Computed values

With r²SCAN+rVV10, we obtain for the reaction Ga(OiPr)2* + F* + iPrOH(g) → Ga(OiPr)3* + HF(g) at a top Ga atom (originally bonded to 5 F) on five-coordinate site of GaF3(01-12) (cell area 2.01 nm²) (remark: not checked against measurements; a state is an ion pair, not a neutral adsorbed molecule; a state may be metastable) a ligand-uptake reaction energy of 0.42 eV.
With ωB97M-V//r²SCAN+rVV10, we obtain for the reaction Al(acac)2* + F* + Hacac(g) → Al(acac)3* + HF(g) at a top Al atom (originally bonded to 6 F) on α-AlF3(01-12) at the hexacoordinated surface site (cell area 1.92 nm²) (remark: not checked against measurements; a state may be metastable; crowded by its periodic images) a ligand-uptake reaction energy of 0.78 eV.
With RPBE//r²SCAN+rVV10, we obtain for the reaction In(N2H4)* + N2H4(g) → In(N2H4)2* at a top In atom (originally bonded to 3 O and 3 F) on F-covered bixbyite In2O3(111) with 3.4 F atoms per nm² (cell area 1.78 nm²) (remark: not checked against measurements; a state may be metastable) a ligand-uptake reaction energy of 1.46 eV.
With r²SCAN+rVV10, we obtain for the reaction Hf(dmae)* + F* + Hdmae(g) → Hf(dmae)2* + HF(g) (dmae = 2-dimethylaminoethoxide) at a top Hf atom (originally bonded to 6 F; already out on the surface, 6.3 Å from its lattice site) on fluorine-terminated m-HfO2(-111) with a F surface density of 18.3 nm⁻² (rebuilt surface structure, A_cell = 1.31 nm²) (remark: not checked against measurements; includes a rearrangement of the surface; the last uptake includes an O atom's return to its site; the surface has many rebuilt forms, and lower ones may exist; the surface is metastable, as it has a lower form) a ligand-uptake reaction energy of -0.86 eV.
Calculations on the reaction Al(OCH3)2* + F* + Si(CH3)3(OCH3)(g) → Al(OCH3)3* + SiF(CH3)3(g) at a top Al atom (originally bonded to 3 N and 3 F) on AlN(0001) with F at three quarters of a monolayer relative to the top Al layer (cell area 1.33 nm²) with rev-vdW-DF2//r²SCAN+rVV10 (remark: not checked against measurements; a state may be metastable; the polar slab has an unscreened field) yield a ligand-uptake reaction energy of -0.41 eV.
Calculations on the reaction Pb(OCH3)* + F* + Si(CH3)3(OCH3)(g) → Pb(OCH3)2* + SiF(CH3)3(g) at a top Pb atom (originally bonded to 7 F) on beta-PbF2 (111) (cell area 1.35 nm²) with ωB97M-V//r²SCAN+rVV10 (remark: not checked against measurements; may include a rearrangement of the surface) yield a ligand-uptake reaction energy of 0.14 eV.
With r²SCAN+rVV10, we obtain for the reaction Cu* + Cl* + Htfac(g) → Cu(tfac)* + HCl(g) (tfac = trifluoroacetylacetonate) at a top Cu atom (originally bonded to 4 Cl) on CuCl2 (001) (cell area 1.67 nm²) (remark: not checked against measurements; a lower magnetic state may exist) a ligand-uptake reaction energy of 1.26 eV.
Calculations on the reaction Ni(CO)2* + CO(g) → Ni(CO)3* at the added Ni atom (originally bonded to 3 Ni) on Ni(111) (one adatom) (cell area 1.30 nm²) with RPBE//r²SCAN+rVV10 (remark: not checked against measurements; a ligand lies nearer to the terrace than to the adatom; a state may be metastable) yield a ligand-uptake reaction energy of -0.97 eV.
Calculations on the reaction Ti* + Hdmae(g) → Ti(dmae)* + H* (on O) (dmae = 2-dimethylaminoethoxide) at a top Ti atom (originally bonded to 5 O) on (110) face of rutile TiO2 without adsorbates (cell area 1.15 nm²) with r²SCAN+rVV10 (remark: not checked against measurements; sensitive to the slab's thickness) yield a ligand-uptake reaction energy of -2.29 eV.
Calculations on the reaction ZnBr* + F* + SiBr4(g) → ZnBr2* + SiFBr3(g) at the added Zn atom (originally bonded to 5 F) on ZnF2(110) + 1 ZnF2 unit (cell area 1.65 nm²) with ωB97M-V//r²SCAN+rVV10 (remark: not checked against measurements) yield a ligand-uptake reaction energy of -0.99 eV.
With RPBE//r²SCAN+rVV10, we obtain for the reaction Zr* + F* + iPrOH(g) → Zr(OiPr)* + HF(g) at the added Zr atom (originally bonded to 6 F) on β-ZrF4(100) with one added ZrF4 unit (1.54 nm² cell) (remark: not checked against measurements) a ligand-uptake reaction energy of 0.85 eV.
Calculations on the reaction Sr(py)* + pyridine(g) → Sr(py)2* (py = pyridine) at a top Sr atom (originally bonded to 7 F) on SrF2 (111) (cell area 1.29 nm²) with r²SCAN+rVV10 (remark: not checked against measurements; a state may be metastable; crowded by its periodic images) yield a ligand-uptake reaction energy of -0.38 eV.